DD-PBE0 predicts that interstitial H in amorphous In2O3 (in cells of 150 atoms) (150-atom cell, configuration 4, Fermi energy at the conduction band edge, ½H$_{2}$ reference) (remark: a learned potential made the glass; not checked against measurements; includes a lasting rearrangement of the glass) has a formation energy of a hydroxyl with two nearby trapped electrons at the most stable site in charge state -1 of -0.04 eV.
HSE06 (relaxed in HSE06) predicts that H_i in a-In-Sn-O (In:Sn = 9:1) (153-atom cell, configuration 3, Fermi energy at the conduction band edge, ½H$_{2}$ reference) (remark: a learned potential made the glass; not checked against measurements; includes a lasting rearrangement of the glass) has a formation energy of a hydroxyl with two nearby trapped electrons at the most stable site in charge state -1 of 0.68 eV.
r²SCAN predicts that H at an interstitial site in amorphous In-Sn-Zn oxide (In:Sn:Zn = 4:1:1 at. ratio) (150-atom cell, configuration 6, Fermi energy at the conduction band edge, ½H$_{2}$ reference) (remark: a learned potential made the glass; not checked against measurements) has a min. E$_{f}$ over sites (charge state +1) of -1.69 eV and a most-stable-site formation energy (charge -1, only hydridic H counted at -1) of 1.53 eV.
HSE06 (relaxed in HSE06) gives V_O in amorphous In-Ga-Zn-O (In:Ga:Zn = 10:1:1 at. ratio) (177-atom cell, configuration 1, Fermi energy at the conduction band edge, ½O$_{2}$ reference) (remark: a learned potential made the glass; not checked against measurements) a min. E$_{f}$ over sites (charge state +2) of 1.12 eV.
HISS gives oxygen vacancy in amorphous mixed In–Ga oxide, metal ratio In:Ga = 1:1 (180-atom cell, configuration 1, Fermi energy at the conduction band edge, ½O$_{2}$ reference) (remark: a learned potential made the glass; not checked against measurements) a min. E$_{f}$ over sites (charge state +2) of 2.22 eV.
HISS predicts that H at an interstitial site in amorphous In-Ga-Sn oxide (In:Ga:Sn = 4:1:1 at. ratio) (155-atom cell, configuration 5, Fermi energy at the conduction band edge, ½H$_{2}$ reference) (remark: a learned potential made the glass; not checked against measurements) has a min. E$_{f}$ over sites (charge state +1) of -1.28 eV and a most-stable-site formation energy (charge -1, only hydridic H counted at -1) of 0.67 eV.
HISS gives interstitial H in amorphous Sn-Zn oxide (Sn:Zn = 1:2) (154-atom sample no. 2, Fermi level at the conduction band minimum, against ½H2) (remark: a learned potential made the glass; not checked against measurements) a most-stable-site formation energy (charge -1, only hydridic H counted at -1) of -0.31 eV and a formation energy of a hydroxyl with two nearby trapped electrons at the most stable site in charge state -1 of -0.95 eV.
DD-PBE0 predicts that H at an interstitial site in amorphous In-Ga-Zn oxide (In:Ga:Zn = 1:4:1 at. ratio) (174-atom cell, configuration 5, Fermi energy at the conduction band edge, ½H$_{2}$ reference) (remark: a learned potential made the glass; not checked against measurements) has a formation energy of a hydroxyl with two nearby trapped electrons at the most stable site in charge state -1 of -0.38 eV.
HSE06 (relaxed in HSE06) gives H_i in a-In-W-O (In:W = 5:1) (165-atom cell, configuration 4, Fermi energy at the conduction band edge, ½H$_{2}$ reference) (remark: a learned potential made the glass; not checked against measurements) a min. E$_{f}$ over sites (charge state +1) of -0.95 eV and a most-stable-site formation energy (charge -1, only hydridic H counted at -1) of 0.48 eV.
DD-PBE0 predicts that H_i in a-In-Si-O (In:Si = 5:1) (155-atom cell, configuration 3, Fermi energy at the conduction band edge, ½H$_{2}$ reference) (remark: a learned potential made the glass; not checked against measurements; includes a lasting rearrangement of the glass) has a formation energy of a hydroxyl with two nearby trapped electrons at the most stable site in charge state -1 of -0.89 eV.
DD-PBE0 predicts that H at an interstitial site in amorphous In-Ga-Zn oxide (In:Ga:Zn = 4:1:1 at. ratio) (174-atom cell, configuration 3, Fermi energy at the conduction band edge, ½H$_{2}$ reference) (remark: a learned potential made the glass; not checked against measurements) has a min. E$_{f}$ over sites (charge state +1) of -0.98 eV.
DD-PBE0 gives H_i in a-In-Mg-O (In:Mg = 5:1) (145-atom cell, configuration 3, Fermi energy at the conduction band edge, ½H$_{2}$ reference) (remark: a learned potential made the glass; not checked against measurements) a min. E$_{f}$ over sites (charge state +1) of -1.15 eV and a most-stable-site formation energy (charge -1, only hydridic H counted at -1) of 0.93 eV.
DD-PBE0 gives interstitial H in amorphous Ga-Zn oxide (Ga:Zn = 2:1) (168-atom sample no. 7, Fermi level at the conduction band minimum, against ½H2) (remark: a learned potential made the glass; not checked against measurements) a min. E$_{f}$ over sites (charge state +1) of 0.15 eV.
HISS predicts that interstitial H in amorphous Ga-Zn oxide (Ga:Zn = 1:1) (162-atom sample no. 1, Fermi level at the conduction band minimum, against ½H2) (remark: a learned potential made the glass; not checked against measurements; includes a lasting rearrangement of the glass) has a formation energy of a hydroxyl with two nearby trapped electrons at the most stable site in charge state -1 of -0.35 eV.
HSE06 predicts that interstitial H in amorphous In-Ga-Mg oxide (In:Ga:Mg = 1:1:1) (154-atom sample no. 3, Fermi level at the conduction band minimum, against ½H2) (remark: a learned potential made the glass; not checked against measurements; includes a lasting rearrangement of the glass) has a formation energy of a hydroxyl with two nearby trapped electrons at the most stable site in charge state -1 of -0.15 eV.
r²SCAN predicts that interstitial H in amorphous In-Sn-Zn oxide (In:Sn:Zn = 1:1:1) (mean over samples, Fermi level at the conduction band minimum, against ½H2) (remark: a learned potential made the glass; not checked against measurements) has a min. E$_{f}$ over sites (charge state +1) of -1.58 eV and a most-stable-site formation energy (charge -1, only hydridic H counted at -1) of 1.11 eV.
HISS predicts that oxygen vacancy in amorphous mixed In–Ga oxide, metal ratio In:Ga = 2:1 (180-atom cell, configuration 7, Fermi energy at the conduction band edge, ½O$_{2}$ reference) (remark: a learned potential made the glass; not checked against measurements; corrected for the glass's own relaxation) has a min. E$_{f}$ over sites (charge state +2) of 1.89 eV.